Computed values

Q: What does HSE06 ΔSCF on r²SCAN geometries give for an O atom (neighbours Zn at 2.07 Å (which has 4 O), Zn at 2.07 Å (4 O), In at 2.09 Å (4 O), In at 2.21 Å (5 O); 2.73 Å from the defect) at an O vacancy (charge +2; the missing O was bonded to 2 In, 1 Ga and 1 Zn; nearest metals Zn at 1.9 Å, Ga at 2.0 Å, In at 2.3 Å, In at 3.1 Å and In at 3.6 Å) in a-InGaZnO₄ (low density, 5.24 g/cc) (remark: not checked against measurements; a learned potential made the glass; includes a lasting rearrangement of the glass; without the cell's charged background, about 0.2 eV higher per unit of positive charge)?
A: The O 1s XPS binding energy shift vs. the mean over O atoms in the defect-free film is -0.14 eV.